{"formula": "GaLa3Zn2", "sg": "No. 123", "case": "biaxially strained by -1.5% in the (100) plane", "xc": "r2SCAN+SOC", "near-Fermi-level density of states (DOS, window half-width ≈ 0.2 eV) [states/eV per atom]": 1.033, "strain energy [meV/atom]": 2.432, "mean in-plane stress (negative in compression) [GPa]": -0.981}
{"formula": "BaIn2S2Se2", "sg": "Cccm", "xc": "r2SCAN", "volume per atom [A^3/atom]": 30.4}
{"formula": "AlBGa3P5", "sg": "No. 160", "case": "ε = -2.25% along [11-20], all other strain components zero", "xc": "r2SCAN", "softest optical mode frequency at q = 0 (negative if unstable) [cm^-1]": 64.02}
{"formula": "KMnSe2", "sg": "I-4m2", "case": "on the lattice of KMnTe2", "xc": "PET-OMat-S (machine-learned potential)", "softest optical mode frequency at q = 0 (negative if unstable) [cm^-1]": 29.69}
{"formula": "wurtzite ZnO", "sg": "P63mc", "case": "+0.8% biaxial strain in the (10-10) plane", "xc": "r2SCAN", "strain energy [meV/atom]": 0.946, "mean in-plane stress (negative in compression) [GPa]": 1.530}
{"formula": "Br6GeInRb", "sg": "No. 149", "xc": "PET-OMat-S (machine-learned potential)", "remark": "without LO-TO splitting", "highest-frequency Γ mode without LO–TO splitting [cm^-1]": 183}
{"formula": "BaO6Se2", "sg": "No. 146", "xc": "HSE06+D3(BJ)", "remark": "doubtful", "hole effective mass (harmonic mean over directions) [m_0]": 2.239}
{"formula": "CdH6RuSr", "sg": "No. 160", "xc": "PBEsol", "volume per atom [A^3/atom]": 10.7}
{"formula": "L12 Pt3Sn", "sg": "No. 221", "case": "biaxially strained by -2% in the (001) plane", "xc": "PET-OMat-S (machine-learned potential)", "softest optical mode frequency at q = 0 (negative if unstable) [cm^-1]": 76.88}
{"formula": "LaAlGe", "sg": "I41md", "xc": "PET-OMat-S (machine-learned potential)", "formation enthalpy [eV/atom]": -0.71}
{"formula": "Al3Cu4Mo", "sg": "No. 123", "case": "fixed MoRu4Al3 cell", "xc": "r2SCAN", "average distance from each atom to its closest neighbor [Å]": 2.584, "avg. NN distance at the Cu site (8 neighbors) [Å]": 2.608}
{"formula": "MnPd5", "sg": "No. 189", "xc": "TM", "remark": "not the ground state", "magnetic moment per atom [Bohr magnetons per atom]": 0.90}